{"compound": "4H-carborundum", "system": "C_Si–Mg_Si pair, on the quasi-cubic site of Si and the quasi-cubic site of Si, net spin 1 μB at charge -1 and 0 μB at charge -2", "method": "HISS", "remark": "such values missed their lab check", "PL FWHM (0 K, electron capture, initial charge -1) [eV]": 0.48, "emission linewidth at 0 K for hole capture by the -2 charge state [eV]": 0.45}
{"compound": "monoclinic hafnium dioxide", "space_group": "P21/c, No. 14", "system": "In_Hf–H_i pair, net spin 0 μB at charge 0 and 1 μB at charge -1", "method": "HISS", "remark": "one charge is never the lowest (negative U); the host also self-traps holes; such values missed their lab check", "emission linewidth at 0 K for hole capture by the -1 charge state [eV]": 0.56}
{"compound": "diamond cubic Si", "space_group": "Fd-3m", "system": "As on Si's site next to interstitial N, net spin 0 μB at charge +2 and 1 μB at charge +1", "method": "DD-r²SCAN", "remark": "one charge is never the lowest (negative U); the pair isn't bound at some charges; such values missed their lab check", "PL FWHM (0 K, electron capture, initial charge +2) [eV]": 0.07}